Simulation summary

gaseous Cu(OH)(iPr-amd) (name: (N,N'-diisopropylacetamidinato)(hydroxo)copper) was studied in ωB97X-D3(BJ), where its distance between Cu and O equals 1.783 angstrom, its shortest Cu–N bond length (central atom to ligand) equals 1.958 angstrom, its longest Cu(center)–N(ligand) distance equals 1.972 angstrom, its angle N-Cu-N equals 67 °, its smallest N–Cu–O valence angle equals 136 ° and its ∠(N–Cu–O)_max equals 157 °.